Crystal; Case; Functional; Remark; log10(rate on TiSi₂(001) / rate on SiO₂) at 150 °C; log10(rate on TiSi₂(001) / rate on SiO₂) at 250 °C; log10(rate on TiSi₂(001) / rate on SiO₂) at 350 °C
bare C54-TiSi₂(001) vs. a-SiO₂ (4.1 OH/nm²); "initial uptake of HfCl4 after the inhibitor acetylacetone (enol) (100 Pa; a layer with a one-molecule gap in each cell wherever it stays), precursor at 10 Pa"; transition-state theory on rev-vdW-DF2//r²SCAN+rVV10 (no better than guessing on published processes); "this method missed its lab check on sticking probabilities; first steps on ideal surfaces, not a film's selectivity; one patch of a glass that a learned potential made; the slab has a lower form; this approach missed its lab check on selectivity; uptake on TiSi2(001) may be too high"; 0.1; 0.4; 1.0